First-principles data

Formula  Symmetry  System  Theory  Remark  Result
gallium nitride  -  complex of As on the N site and a N self-interstitial (As_N–Nᵢ), total magnetization (μB): 0 for q = +3, 1 for q = +2  HISS + one-dimensional multiphonon theory with HSE06 coupling  it has rearranged away from the named sites; one charge is never the lowest (negative U); one vibration describes it poorly; from an extrapolated curve; near or past the s-wave limit, so it only shows fast capture; such values missed their lab check badly, and real capture can be far faster  electron capture cross-section σ_n at 300 K via direct multiphonon emission, defect charge q = +3 before capture 9.6e-13 cm²
the reaction N2H4* → NH2NH* + H* on Rh(111) precovered with 1.9 (MeCp) per nm²  -  1.57 nm² cell  optB88-vdW//rev-vdW-DF2  the same calculation in rev-vdW-DF2 missed its lab check on clean surfaces' barriers  reaction barrier measured from the adsorbed reactant 0.78 eV; reverse barrier height, E_b,rev, from products at infinite separation on the surface 1.09 eV
isolated Na adatom on Pt(111)  -  -  transition-state theory on r²SCAN+rVV10  this method missed its lab check on barriers; the program warned about an electronic state; only a scale, as the barrier is under 3 kT  k_hop per path along the easiest direction (T = 25 °C) 4.7e+11 s⁻¹; k_hop per path along the easiest direction (T = 100 °C) 5.9e+11 s⁻¹; k_hop per path along the easiest direction (T = 250 °C) 7.5e+11 s⁻¹; k_hop per path along the easiest direction (T = 400 °C) 8.5e+11 s⁻¹
surface reaction H₂O* → OH* + H* over Mo(110) in the presence of 2.3 adsorbed acac groups per nm²  -  1.75 nm² cell, acac: acetylacetonate  harmonic transition-state theory on RPBE//rev-vdW-DF2  the layer rearranges into a lower form than its reference; the layer has a lower arrangement that the search missed; the barrier may be too high, as the path starts above the reactants' lowest state  lg(k_rev/s⁻¹) at 300 °C, site-normalised, unit coverages -0.7
amorphous HfO2 with 6.7 OH per nm²  -  reaction O-ZrCl3* + H2O → O-ZrCl2(OH)* + HCl (co-reactant's ligand exchange; following O-H* + ZrCl4 → O-ZrCl3* + HCl; the grafted Zr is bonded to one O and one OH of the surface), 1.19 nm² cell  HSE06-D3(BJ)//r²SCAN+rVV10  not checked against measurements; includes a rearrangement of the surface; one patch of a glass that a learned potential made  reactant E_ad (negative for exothermic adsorption) -0.97 eV
a free-standing (-111) film of 6 cation layers cut from monoclinic (P21/c) ZrO2  -  with 2 H2O taken up on each face, doped with 2 Al for Zr and 1 O vacancy per 44 Å² cell, dopants in the middle layers  LDA on r²SCAN+rVV10 geometries  not checked against measurements; sensitive to the arrangement of H  magnitude of the doping-induced change in the vacuum-level step 0.00 eV
amorphous In-Ga-Zn-O (In:Ga:Zn = 1:1:2)  -  Ga atom (neighbours O at 1.85, 1.85 and 1.85 Å; H at 1.62 Å; nearest metal In at 2.98 Å; 1.62 Å from the defect) at an O vacancy holding one H (charge +1; as H on metal; the missing O was bonded to 2 Ga and 1 Zn; nearest metals Ga at 1.7 Å, Zn at 2.1 Å, Ga at 2.4 Å, Zn at 3.5 Å and Zn at 3.6 Å)  r²SCAN  such values missed their lab check; a learned potential made the glass  ⁷¹Ga C_Q -11.4 MHz; quadrupolar asymmetry parameter η_Q 0.68
slab model of the orthorhombic Pca21 Hf₀.₅Zr₀.₅O₂ (011) surface (free-standing, 8 cation layers)  -  polar axis: c, ordering: alternate Hf and Zr planes, adsorbates: none  r²SCAN+rVV10  not checked against measurements; it may have no barrier to the lower form; only metastable  ECoN in cation layer 7 (numbered from the positive face of the polarization) 6.0; ECoN in cation layer 8 (numbered from the positive face of the polarization) 5.3
TaN(100) (cubic, clean, distorted)  -  surface Ta atom (bonded to 5 N, and to C of the adsorbate; 0.6 Å below the adsorbate-free surface's top heavy atom; one of 2 alike) beside intact adsorbed CoCp2, adsorbed at a surface density of 0.65 × 10¹⁴ per cm²  RPBE ΔSCF on r²SCAN+rVV10 geometries  its lab check passed, but had no case like this; the thin slab distorts; the surface is metastable, as it has a lower form; partly dissociated, with a bond stretched by over 18%; the slab is probably too thin, so it may be 0.4 eV off; its calibration, in a metal, may not carry over  Ta 4f7/2 binding energy (referenced to the Fermi level, calibrated to one measured line) 23.67 eV
hexagonal molybdenum phosphide  P6̄m2  cleavage along the (112̄0) plane, WC-type structure, cut between atomic planes 1.62 Å apart, with Mo and P outermost on both sides, reconstructed in a cell of 3.18 × 11.21 Å  r²SCAN+rVV10 on r²SCAN geometries  not checked against measurements; r2SCAN probably overstates the clean faces' magnetism; may depend on the slab's thickness  ideal work of separation to form two relaxed surfaces in the most favorable configuration found with r2SCAN 5.42 J m-2
hydroxylated rutile SnO₂(110) with 4.7 terminal OH and 4.7 bridging OH per nm²  -  reaction OH* + N2H4 → NHNH2* + H2O (surface group's replacement), 1.29 nm² supercell  HSE06-D3(BJ)//r²SCAN+rVV10  not checked against measurements; a spin crossing wasn't calculated; charge probably enters the slab's conduction band, so it's sensitive to the k-mesh and method; its electronic state is in doubt; sensitive to the slab's thickness  surface reaction barrier from the adsorbed reactant, E_act 1.34 eV; transition-state energy relative to the separated reactants 0.65 eV; reverse barrier from the adsorbed products 0.91 eV
diffusion of the interstitial N along the coincidence interface of Al3Sc(111) with two sheets of graphene  -  commensurate 3:16 surface cells, θ = 30°, ε(graphene) = 1.8%, 1.8%  r²SCAN+rVV10  the same calculation in r2SCAN missed its lab check; an idealized interface  E_segr vs the same defect in bulk Al₃Sc (<0 = bound) -0.62 eV